Q: What does SevenNet-0 (machine-learned potential) give for SrCaSe4 (P2/c, monoclinic)?
A: The enthalpy of formation is -1.3 eV/atom.

Q: What does r2SCAN+SOC give for Ca2Rh2Ag (Immm, orthorhombic)?
A: The enthalpy of formation is -0.3 eV/atom.

Task: estimate the r2SCAN meta-GGA result for Ti3WSSe7 (Pm, monoclinic) (remark: doubtful: it includes the strain energy of another functional's geometry).
Answer: enthalpy of formation -1.0 eV/atom

Task: estimate the GGA-PBEsol result for NbWB2 (Pmc2_1, orthorhombic).
Answer: enthalpy of formation -0.6 eV/atom

Task: estimate the PET-OMat-S (machine-learned potential) result for W2IrRh (Pmm2, orthorhombic).
Answer: enthalpy of formation -0.2 eV/atom

Task: estimate the r2SCAN meta-GGA result for Hf3ZrCN3 (Pmmm, orthorhombic).
Answer: enthalpy of formation -1.8 eV/atom

Q: What does PET-OMat-S (machine-learned potential) give for HgMoN2 (P6_3mc, hexagonal)?
A: The enthalpy of formation is 0.1 eV/atom.

Q: What does GGA-PBEsol give for LaPt2Ga (R-3m, rhombohedral)?
A: The enthalpy of formation is -1.0 eV/atom.

Task: estimate the rev-vdW-DF2 result for Li2HgSiSe4 (I-42m, tetragonal).
Answer: enthalpy of formation -0.7 eV/atom

Task: estimate the PET-OMAD-S (machine-learned potential) result for Rb2MgZnSTe2 (Cm, monoclinic).
Answer: enthalpy of formation -1.0 eV/atom

Q: What does r2SCAN+D3(BJ) give for calcium disulfide (Cmcm, orthorhombic)?
A: The enthalpy of formation is -1.6 eV/atom.

Task: estimate the PET-OMAD-S (machine-learned potential) result for CaGaN (P42/mmc).
Answer: enthalpy of formation -0.5 eV/atom

Task: estimate the OFR2 result for Ga2AlPN2 (Imm2, orthorhombic) (remark: doubtful: it includes the strain energy of another functional's geometry).
Answer: enthalpy of formation -0.6 eV/atom

Q: What does r2SCAN meta-GGA give for Fr2NaInF6 (Fm-3m, cubic)?
A: The enthalpy of formation is -3.0 eV/atom.

Task: estimate the BLYP result for Sc2SnSe4 (C2/m).
Answer: enthalpy of formation -1.4 eV/atom

Q: What does PET-OMat-S (machine-learned potential) give for PbGeSi6 (Amm2)?
A: The enthalpy of formation is 0.2 eV/atom.

Task: estimate the vdW-DF2 result for La2ZnO4 (I4/mmm, tetragonal).
Answer: enthalpy of formation -3.1 eV/atom

Q: What does HSE06 hybrid DFT give for Pb6ZnSe7 (I4/mmm)?
A: The enthalpy of formation is -0.6 eV/atom.

Q: What does GGA-PBEsol give for CaMgPd2Ga2 (P-3m1, trigonal)?
A: The enthalpy of formation is -0.7 eV/atom.

Task: estimate the SCAN result for YScAu2Ge2 (P3m1, trigonal) (remark: doubtful: it includes the strain energy of another functional's geometry).
Answer: enthalpy of formation -1.0 eV/atom

Q: What does rev-vdW-DF2 give for LaYGa2Ge2 (P-3m1, trigonal) (remark: doubtful: it includes the strain energy of another functional's geometry)?
A: The enthalpy of formation is -0.7 eV/atom.

Task: estimate the HSE06 hybrid DFT result for RbTlGeCl5Br (Imm2).
Answer: enthalpy of formation -1.2 eV/atom

Q: What does r2SCAN meta-GGA give for K2LiAlH6 (Fm-3m)?
A: The enthalpy of formation is -0.4 eV/atom.

Q: What does HSE06 hybrid DFT give for Pt2AsTe (P-6m2)?
A: The enthalpy of formation is -0.3 eV/atom.

Q: What does GGA-PBEsol give for half-Heusler VCoGe?
A: The enthalpy of formation is -0.4 eV/atom.

Q: What does optPBE-vdW give for Sn2Ge4Si3C3 (Cm, monoclinic)?
A: The enthalpy of formation is 0.6 eV/atom.

Task: estimate the SG4 result for ZrNbCSi (P-3m1).
Answer: enthalpy of formation -0.8 eV/atom

Q: What does r2SCAN+D3(BJ)-ATM give for TaWMo2 (Cmmm)?
A: The enthalpy of formation is -0.1 eV/atom.

Task: estimate the WC result for ZrNb3C2N2 (Pmmm, orthorhombic) (remark: doubtful: it includes the strain energy of another functional's geometry).
Answer: enthalpy of formation -1.2 eV/atom

Task: estimate the GGA-PBEsol result for Cu2In (R3m, rhombohedral).
Answer: enthalpy of formation 0.2 eV/atom
As measured, Cu2In (η, P63/mmc) has a formation enthalpy of -24 kJ/mol.

Q: What does PET-OMAD-S (machine-learned potential) give for AgCu (P4/mmm, tetragonal)?
A: The enthalpy of formation is 0.1 eV/atom.

Q: What does MACE-MPA-0 (machine-learned potential) give for NaAuP2 (Cm)?
A: The enthalpy of formation is -0.3 eV/atom.